DFT results

Within PW91, zinc-blende Si0.5Ge0.5 is found to have a longitudinal speed of sound in a polycrystal of 6.243 km/s, a transverse speed of sound in a polycrystal of 3.807 km/s and an elastic Debye temperature of 445.9 K.
B3 beryllium sulfide was studied in PET-OMAD-S (machine-learned potential), where its formation energy equals -1.11 eV per atom. In the lab, BeS (F-43m) shows a formation enthalpy of -56 kcal/mol (zincblende, 298.15 K, solution calorimetry).